SiIN(C(CH3)(NCH3))(CH3) adsorbed on Ni/Si-terminated NiSi(111) by rev-vdW-DF2 -> shortest interfacial N–Si bond, adsorbate N to surface Si 1.86 Å, shortest interfacial Si–Ni bond, adsorbate Si to surface Ni 2.27 Å, shortest bond from adsorbate Si to surface Si 2.43 Å, longest intra-adsorbate C-N bond length 1.48 Å, C–C bond distance in the adsorbate 1.50 Å, d(N–Si) in the adsorbate 1.87 Å
atomic N adsorbed on bare CoSi2(111), ending in a Si-Co-Si trilayer, surface concentration 0.91E14 cm-2 by vdW-DF2 (remark: a bond of the surface opens) -> closest bonding distance of adsorbate N to surface Si 1.80 Å
N adatom on Si-terminated tetragonal MoSi2(112) by rev-vdW-DF2 (remark: the surface itself rearranges) -> shortest interfacial N–Si bond, adsorbate N to surface Si 1.71 Å, shortest interfacial N–Mo bond, adsorbate N to surface Mo 2.23 Å
SiFN(CH3)2 adspecies on the Si termination of NiSi2(111) by rev-vdW-DF2 -> shortest interfacial N–Si bond, adsorbate N to surface Si 1.99 Å, shortest bond from adsorbate Si to surface Si 2.39 Å, shortest interfacial Si–Ni bond, adsorbate Si to surface Ni 2.48 Å, d(C–N) in the adsorbate 1.49 Å, d(N–Si) in the adsorbate 1.90 Å, d(Si–F) in the adsorbate 1.64 Å
SiHN(CH3)2 on the Si-terminated C49-TiSi2(021) surface (a < c < b) by rev-vdW-DF2 -> shortest interfacial N–Si bond, adsorbate N to surface Si 1.98 Å, shortest bond from adsorbate Si to surface Si 2.37 Å, shortest interfacial Si–Ti bond, adsorbate Si to surface Ti 2.53 Å, longest intra-adsorbate C-N bond length 1.49 Å, d(N–Si) in the adsorbate 1.90 Å, d(Si–H) in the adsorbate 1.50 Å
(3-aminopropyl)triethoxysilane adsorbed on amorphous SiO2 with 4.1 F per nm², undissociated, 0.69 molecules/nm² by r2SCAN+rVV10 (remark: one small patch, and a learned potential made the glass; the surface is metastable, as it has a lower form) -> closest bonding distance of adsorbate N to surface Si 2.01 Å, largest adsorption-induced change in C-N bond length 0.031 Å, largest adsorption-induced change in N-H bond length 0.014 Å, largest adsorption-induced change in Si-O bond length -0.013 Å